{"compound": "manganese(II) arsenate", "space_group": "P21/c", "method": "HSE", "theoretical band gap E_g [eV]": 3.2}
{"compound": "Ra4In7AlTe16 (radium indium aluminum telluride)", "space_group": "Pm", "method": "HSE", "theoretical band gap E_g [eV]": 1.9}
{"compound": "ZrNi3Ga2 intermetallic", "space_group": "P63/mmc", "method": "r²SCAN", "theoretical band gap E_g [eV]": 0.0}
{"compound": "CuSc3O6 (copper scandium oxide)", "space_group": "Ibca", "method": "r²SCAN", "theoretical band gap E_g [eV]": 0.9}
{"compound": "InSbO2S", "space_group": "Pnma", "method": "HSE06+D3", "theoretical band gap E_g [eV]": 1.9}
{"compound": "beta-cristobalite-type germanium oxide", "space_group": "I-42d", "method": "HSE", "theoretical band gap E_g [eV]": 5.8, "expt.": "GeO2 (rutile, P42/mnm): band gap = 4.68 eV"}
{"compound": "SrCaO4", "space_group": "C2", "method": "HSE", "theoretical band gap E_g [eV]": 5.1}
{"compound": "Mg2Si2As3P", "space_group": "C2", "method": "evGW0", "theoretical band gap E_g [eV]": 2.2}